{"formula": "Ag2ZnSiH8", "sg": "P3m1", "xc": "PBE+D3(BJ)", "electronic density of states near the Fermi level (within about 0.4 eV) [states/eV per atom]": 0.136}
{"formula": "Ta3AlC2", "sg": "P63/mmc", "case": "+2.4% biaxial strain in the (0001) plane", "xc": "LAK", "electronic density of states near the Fermi level (within about 0.4 eV) [states/eV per atom]": 0.224}
{"formula": "V3O4 (vanadium oxide)", "sg": "Fd-3m", "case": "-2.4% biaxial strain in the (001) plane", "xc": "MS2", "electronic density of states near the Fermi level (within about 0.4 eV) [states/eV per atom]": 0.304, "spin polarization around the Fermi energy [%]": 98.21, "largest local magnetic moment (spin contribution) [μB]": 2.219, "E_strain [meV per atom]": -11.20, "average of the two in-plane principal stresses (tension taken as positive) [GPa]": -1.754}
{"formula": "Nb2WSnSe8", "sg": "Imm2", "xc": "PBE+D3(BJ)", "remark": "doubtful", "electronic density of states near the Fermi level (within about 0.4 eV) [states/eV per atom]": 0.582}
{"formula": "orthorhombic PdSe2", "xc": "r²SCAN+rVV10", "electronic density of states near the Fermi level (within about 0.4 eV) [states/eV per atom]": 0.545}
{"formula": "TaNbCo4", "sg": "R-3m", "case": "spins alternating (11-20) planes", "xc": "BLYP", "electronic density of states near the Fermi level (within about 0.4 eV) [states/eV per atom]": 1.470, "largest local magnetic moment (spin contribution) [μB]": 0.003}
{"formula": "Ti3Al3C5 (titanium aluminum carbide)", "sg": "P63/mmc", "xc": "r2SCAN", "electronic density of states near the Fermi level (within about 0.4 eV) [states/eV per atom]": 0.120}
{"formula": "ZrTi3Mo4Si8 (zirconium titanium molybdenum silicide)", "sg": "C2", "case": "-0.75% uniaxial strain along [100]", "xc": "PBEsol", "electronic density of states near the Fermi level (within about 0.4 eV) [states/eV per atom]": 0.607, "E_strain [meV per atom]": 0.361, "uniaxial normal stress (compression negative) [GPa]": -0.793}
{"formula": "CaNi4S8 (calcium nickel sulfide)", "sg": "R-3m", "xc": "PBE", "remark": "not the ground state", "electronic density of states near the Fermi level (within about 0.4 eV) [states/eV per atom]": 0.503, "spin polarization around the Fermi energy [%]": 32.47, "largest local magnetic moment (spin contribution) [μB]": 0.884}
{"formula": "In5SbSe2Te7", "sg": "P3m1", "xc": "LDA", "electronic density of states near the Fermi level (within about 0.4 eV) [states/eV per atom]": 0.352}
{"formula": "TiWMo2Si8 (titanium tungsten molybdenum silicide)", "sg": "I-4m2", "xc": "SCAN", "remark": "doubtful: the average over energy may be far from the value at the Fermi level itself, and can even change the other way", "electronic density of states near the Fermi level (within about 0.4 eV) [states/eV per atom]": 0.294}
{"formula": "Pt2NiCu9", "sg": "P4/mmm", "xc": "PBE", "remark": "doubtful", "electronic density of states near the Fermi level (within about 0.4 eV) [states/eV per atom]": 0.457}
{"formula": "TiTaWN3 (titanium tantalum tungsten nitride)", "sg": "Pm", "xc": "r²SCAN+rVV10", "electronic density of states near the Fermi level (within about 0.4 eV) [states/eV per atom]": 0.182}
{"formula": "W2SeTe3", "sg": "Pm", "case": "+1.5% uniaxial strain along [010]", "xc": "r²SCAN+rVV10", "electronic density of states near the Fermi level (within about 0.4 eV) [states/eV per atom]": 0.225}
{"formula": "LiV2O4", "sg": "Fd-3m", "case": "-1.5% biaxial strain in the (001) plane", "xc": "r2SCAN", "electronic density of states near the Fermi level (within about 0.4 eV) [states/eV per atom]": 0.329, "spin polarization around the Fermi energy [%]": 92.11, "largest local magnetic moment (spin contribution) [μB]": 1.423, "E_strain [meV per atom]": 3.702, "average of the two in-plane principal stresses (tension taken as positive) [GPa]": -3.664}
{"formula": "Al4HfC4 (aluminum hafnium carbide)", "sg": "P-3m1", "xc": "optB88-vdW", "electronic density of states near the Fermi level (within about 0.4 eV) [states/eV per atom]": 0.106}